We ran HSE06 on S_{Si}–O_{i} in diamond cubic silicon (Fd-3m) (charge +1, spin 1/2, about C1 symmetry, nucleus: Si with 4 Si at 2.35 to 2.36 Å, 3.66 Å from the atom with the most spin) (remark: the isotropic part lacks core polarization) and found that its ²⁹Si isotropic hf coupling (A_xx + A_yy + A_zz)/3 is -31.3 MHz and its anisotropic ²⁹Si hyperfine constant b (A∥ = a + 2b) is -2.35 MHz.